Simulation summary

With r2SCAN, we obtain for orthorhombic PtBaGe2 (Cmcm) a volume-specific absorption cross-section σ_abs/V of a small sphere in H₂O (400–700 nm) of 17 μm²/μm³ and a volume-specific absorption cross-section σ_abs/V of a small sphere in H₂O (700–1350 nm) of 8.5 μm²/μm³.
With r²SCAN+rVV10 shifted to the HSE06 gap, we obtain for monoclinic DyTbI6 (C2) a refractive index along c* at a wavelength of 589 nm of 2.15, a n_a(589 nm) of 2.20 and a refractive index for 589 nm light polarised parallel to the b-axis of 2.20.
With r²SCAN + spin-orbit coupling, we obtain for Ru2Si3 (Pbcn) a r2SCAN gap with SOC of 0.65 eV. Experimentally, it has a band gap of 0.7 eV (orthorhombic, resistivity vs temperature).
Calculations on tetragonal Cd2CuF6 (P4_2/mnm) with r²SCAN+U yield a distance between the nearest copper and fluorine atoms of 1.93 angstrom and a distance between the nearest cadmium and fluorine atoms of 2.16 angstrom.
Calculations on tetragonal La2SrSi2 (P4/mbm) with r2SCAN yield a mean Bader atomic volume of strontium of 21.2 Å^3, a mean Bader atomic volume of lanthanum of 28.3 Å^3 and a mean Bader atomic volume of silicon of 32.5 Å^3.
Calculations on K2SnBr6 (P4/mnc) with r²SCAN+rVV10 yield an energy separation ΔE to the next valence band of 0.00 eV.
Calculations on Ca2RuGe2 (C2/m) with r2SCAN yield an interband imaginary permittivity ε″ at 3 eV of 10 and an interband imaginary permittivity ε″ at 5 eV of 6.2.
With r²SCAN+rVV10, we obtain for C6H34B20N2O2 (P-1) a N quadrupolar coupling constant C_Q (absolute value) of 0.670 MHz and a highest N NQR frequency of 0.637 MHz.
With r2SCAN, we obtain for orthorhombic Mg2SrO3 (Immm) an energy separation ΔE to the next valence band of 0.20 eV.
With r2SCAN, we obtain for orthorhombic LaCaGe3 (Cmcm) a CIE 1976 lightness of 72, a redness (a*) of 2, a CIE 1976 b* coordinate of -1 and a C* of 2.
Calculations on CsMoF6 (Immm) with r²SCAN+U yield a conduction-band density-of-states effective mass of 17 m_e, a conduction band effective density of states N_c at 300 K of 1.8e+21 cm⁻³, an energy of the next same-spin conduction band above the lowest conduction band of 0.00 eV, an energy offset to the CBM of the other spin channel of 0.53 eV, a valence-band density-of-states effective mass of 21 m_e and a valence-band effective DOS at 300 K of 2.5e+21 cm⁻³.
Calculations on orthorhombic BaSiN2 (Pnma) with r2SCAN yield a b-axis hole effective mass of 0.40 m_e, a hole eff. mass (c direction) of 0.97 m_e and an a-axis hole mass m_h,a of 1.9 m_e.
Calculations on triclinic C14H20Cl2N4O4 (P-1) with r²SCAN+rVV10 yield a shear modulus μ of 4.6 GPa, a modulus of elasticity in tension of 12.3 GPa, a lateral contraction ratio ν of 0.35, a density of 1.51 g/cc, a bulk modulus of 11.9 GPa and a Ranganathan–Ostoja-Starzewski anisotropy index of 12.
Calculations on hexagonal InRhHf (P-62m) with r2SCAN yield a main component V_zz of the EFG tensor at Hf of 7.38 ×10²¹ V/m², a Hf quadrupolar asymmetry parameter η_Q of 0.87, a Hf quadrupolar coupling constant C_Q (absolute value) of 602 MHz, a highest Hf NQR frequency of 118 MHz, a main component V_zz of the EFG tensor at In of 10.5 ×10²¹ V/m² and an In quadrupolar asymmetry parameter η_Q of 0.16.
Calculations on monoclinic Sb2AsP (Pm) with r²SCAN+rVV10 yield an avg. Bader charge (Sb) of 0.55 e, an avg. Bader charge (As) of -0.45 e and an avg. Bader charge (P) of -0.65 e.
Calculations on orthorhombic Ni5BaP2 (Immm) with r2SCAN yield a CIE 1976 lightness of 76, a redness (a*) of -1, a CIE 1976 b* coordinate of 4 and a C* of 5.
Calculations on YbPt2Si2 (I4/mmm) with r2SCAN yield a DOS at the Fermi level of 0.79 per eV per atom.
With r2SCAN, we obtain for triclinic C16H12CdN10S2 (P-1) a r²SCAN bandgap excluding SOC of 3.29 eV.
Calculations on monoclinic C12H6O2S2 (P2_1/c) with r²SCAN+rVV10 yield a dE_g/dP of -123 meV/GPa, a computed V(dE_g/dV) of 1.53 eV, a computed direct band gap deformation potential ∂E_g,dir/∂ln V of 1.51 eV and a bulk modulus of 12.5 GPa.
With r2SCAN, we obtain for MoPt4Cu (C2/m) a formation energy per atom of -0.22 eV atom⁻¹.
Calculations on ScMgCu (P-62m) with r2SCAN yield a formation energy per atom of -0.15 eV atom⁻¹.
With r²SCAN+U+rVV10 shifted to the HSE06 gap, we obtain for LiTi2I6 (P-1) a computed absorption onset relative to the band gap of 0.13 eV, a direct absorption edge (α = 10 μm⁻¹) of 3.02 eV, a direct contribution to the absorption coefficient at 589 nm of 3.9 per μm and a η_max of an ideal 0.5 μm thick solar cell (direct transitions only) of 21.8 %.
Calculations on the 155Gd Mössbauer spectrum of rhombohedral ThGdAs2 (R-3m) with r²SCAN+rVV10 yield a Gd IS (vs. SmPd3 source) of 0.58 mm/s, a Gd quadrupole coupling constant of -0.34 mm/s, a main component V_zz of the EFG tensor at Gd of -0.76 ×10²¹ V/m² and a Gd quadrupolar asymmetry parameter η_Q of 0.13.
With r²SCAN+rVV10, we obtain for Y6InAs2Se3 (C2/m) a main component V_zz of the EFG tensor at In of 12.9 ×10²¹ V/m², an In quadrupolar asymmetry parameter η_Q of 0.26, an In quadrupolar coupling constant C_Q (absolute value) of 241 MHz, a highest In NQR frequency of 40.0 MHz, a main component V_zz of the EFG tensor at As of 1.91 ×10²¹ V/m² and an As quadrupolar asymmetry parameter η_Q of 0.23.